crystal  case  theory  average zirconium–fluorine bond length [Å]  mean zirconium–oxygen distance for inner-sphere water ligands [Å]  number of hydrogen bonds donated to outer-sphere water molecules  number of solute–outer water hydrogen bonds with the solute as acceptor
[ZrF<sub>5</sub>(H<sub>2</sub>O)]⁻(aq)  octahedral, singlet  B3LYP-D4/C-PCM with 12 explicit outer waters  2.020  2.199  2  5